First-principles data

| crystal | system | theory | remark | result |
|---|---|---|---|---|
| surface reaction cyclo[CH(CH$_2$CH$_3$)CH$_2$CH$_2$CH$_2$CH$_2$CH$_2$](ads) → cyclo[C(CH$_2$CH$_3$)CH$_2$CH$_2$CH$_2$CH$_2$CH$_2$](ads) + H(ads) on Mo(321) | - | optB88-vdW//rev-vdW-DF2 | not checked against measurements | reaction energy relative to isolated adsorbed species, without coadsorbate interactions -0.37 eV |
| conversion of hexafluoroacetylacetonate and NH$_3$ to hexafluoroacetylacetone (enol) and NH$_2$ on copper (111) (all species adsorbed) | Hhfac: hexafluoroacetylacetone (enol), hfac: hexafluoroacetylacetonate | r²SCAN+rVV10//rev-vdW-DF2 | not checked against measurements | reaction energy relative to isolated adsorbed species, without coadsorbate interactions 0.90 eV |
| dehydrated amorphous SiO$_2$ with 1.4 free OH groups per nm² and strained, exposed Si atoms | reaction SiH3Me → SiCH5* + H* (SiH3Me = methylsilane), surface cell area 1.45 nm² | r²SCAN+rVV10 | not checked against measurements; one patch of a glass that a learned potential made; the slab has a lower form | reaction energy to the adsorbed products, relative to the separated reactants -1.55 eV |
| dissociation of adsorbed WF$_5$ into adsorbed WF$_4$ and F on W(110) | - | rev-vdW-DF2 | this method puts whole depositions too far uphill | reaction energy relative to isolated adsorbed species, without coadsorbate interactions -0.54 eV |
| MoCl$_2$_ads + H_ads → MoCl_ads + HCl_ads on Mo$_2$N(001) (β phase, Mo/N-terminated) | - | r²SCAN+rVV10//rev-vdW-DF2 | this method puts whole depositions too far uphill | reaction energy relative to isolated adsorbed species, without coadsorbate interactions 2.45 eV |
| scission of surface-bound Al(CH$_3$)$_2$ into surface-bound Al(CH$_3$) and CH$_3$ on Ru(10-15) | - | optB88-vdW//rev-vdW-DF2 | this method puts whole depositions too far uphill | reaction energy relative to isolated adsorbed species, without coadsorbate interactions -0.49 eV |
| amorphous HfO2 with 6.7 OH per nm² | reaction OH* + PhCOOH → C7H5O2* + H2O (PhCOOH = benzoic acid), 1.19 nm² cell | r²SCAN+rVV10 | not checked against measurements; one patch of a glass that a learned potential made; other bonds change too | ΔE, separated reactants → separated products 0.11 eV; energy of desorption of the volatile product 1.81 eV |
| the reaction AlH(CH3)2* → Al(CH3)2* + H* on Al/Sc-terminated Al3Sc(111) | - | r²SCAN+rVV10//rev-vdW-DF2 | this method puts whole depositions too far uphill | reaction energy relative to isolated adsorbed species, without coadsorbate interactions -0.33 eV |
| Si$_{0.5}$Ge$_{0.5}$(100)-(2×1) slab with every dimer atom bonded to a single H | etch step (*Si)SiH3 + H(g) → *Si• + SiH4(g) (H• breaking the last Si-Si back bond; once the site has reacted with 2 H2), site where one silicon atom initially binds three hydrogen atoms at 1.49, 1.49 and 1.49 Å and a second silicon at 2.35 Å, in-plane cell area 1.22 nm² | rev-vdW-DF2//r²SCAN+rVV10 | not checked against measurements; one random arrangement of the alloy | E$_{rxn}$, isolated reactants to isolated products -1.53 eV; reaction energy with products still adsorbed, relative to the separated reactants -1.78 eV; E$_{des}$(product) 0.25 eV |
| H-covered Si(110) | reaction H(g) + H* → H2(g) (abstraction by a radical) at a surface Si atom, 1.25 nm² cell | r²SCAN+rVV10 | not checked against measurements | energy of reaction between isolated reactants and isolated products -1.18 eV; energy change from separated reactants to products still adsorbed on the surface -1.21 eV; energy required to desorb the gaseous product 0.03 eV |
| cleavage of iodine from surface-bound SiFI₃, with SiFI₂ and I both staying adsorbed, on tetragonal WSi₂(112) terminated by silicon | - | rev-vdW-DF2 | not checked against measurements; the surface itself rearranges | reaction energy relative to isolated adsorbed species, without coadsorbate interactions -1.69 eV |
| reaction Rh(CH2CHCH2)3* + O* → Rh(CH2CHCH2)2* + CH2CHCH2O* on Rh(111) precovered with 5.7 CO per nm² | supercell area of 1.57 nm² | r²SCAN+rVV10//rev-vdW-DF2 | this method puts whole depositions too far uphill; the slab's lower magnetic state isn't used | reaction energy relative to isolated adsorbed species, without coadsorbate interactions -1.64 eV |